DFT results

Within LDA, the neutral Y vacancy (V_Y) (site 2 of 3) in Mg₄Y₅Ag (space group P4/mmm) (40-site supercell) is found to have an electronic DOS in a window of about ±0.4 eV centered on the Fermi energy of 1.063 states/eV per atom. Within r2SCAN+D3(BJ), a sheet of Hf2TaS3Se3 (space group R3) (2 layers) is found to have an electronic DOS in a window of about ±0.2 eV centered on the Fermi energy of 0.418 states/eV per atom.